Simulation summary

Within r²SCAN on HSE06 geometries, a defect pair of a W dopant on a Hf site and a Lu dopant on a Hf site in monoclinic HfO₂ (space group P2₁/c) (charge -1, spin 1, about C1 symmetry, nucleus: O with 1 W at 1.99 Å, 1 Hf at 2.03 Å and 1 Lu at 2.27 Å, 1.99 Å from the atom with the most spin) is found to have a nuclear quadrupole coupling constant of ¹⁷O of -2.52 MHz and a N↑ − N↓ in the atom's Voronoi cell of 0.066 electrons.